Computed values

## cubic SrHfO3 in Pm-3m
DFT-PBEsol results
volume: 13.7 A^3/atom

## Mn2S2TeSe in Pm, superlattice with a 1 + 1 repeat
DFT (r2SCAN) results
remark: doubtful: it includes the strain energy of another functional's geometry
E_form: -0.64 eV atom⁻¹

## MoSe2, two-dimensional crystal, bilayer, 180° twist, Se on top of Mo
HSE06@PBE results
calculated energy band gap: 1.69 eV

## BiSbTe3, two-dimensional crystal, parallel bilayer, Te-on-Te stacking
hybrid DFT (HSE06) results
remark: doubtful
conduction band minimum below the vacuum level: 4.13 eV

## PdPtGeSi in Pm, 1 + 1 superlattice
PET-OMat-S (machine-learned potential) results
modulus of rigidity (Hill average): 51.12 GPa
E_Hill: 137.0 GPa
maximum phonon frequency at Γ (simulation cell): 364.4 cm-1

## CdSc2Se4, two-dimensional crystal, bilayer, 180° twist, Se on top of Sc
PBE+D3(BJ) results
adhesion energy between the two layers: 0.304 J/m²

## InTe, two-dimensional crystal
optB86b-vdW results
conduction band minimum below the vacuum level: 4.01 eV

## ZrTiN2 in P4/mmm, superlattice with a 1 + 1 repeat
MACE-MPA-0 (machine-learned potential) results
volume: 11.1 A^3/atom

## CdCl2, two-dimensional crystal, bilayer, 180° twist, Cl on top of Cd
HSE06@PBE results
conduction band minimum below the vacuum level: 3.81 eV

## Be4IBr6Cl in Pm, superlattice with a 2 + 2 repeat
rev-vdW-DF2 results
E_form: -1.24 eV atom⁻¹

## PbBi2Te4, two-dimensional crystal, two stacked monolayers, same orientation, tellurium above deeper-lying tellurium
rev-vdW-DF2 results
conduction band minimum below the vacuum level: 4.61 eV

## ZnSnSbAs in I212121, superlattice with a 1 + 1 repeat
DFT (r2SCAN) results
volume: 28.4 A^3/atom